DFT results

With r2SCAN+rVV10, we obtain for CaNd3O4Se2Br in Amm2, No. 38 a density of 5.75 g/cm³ and an energy above competing phases of 30 meV/atom.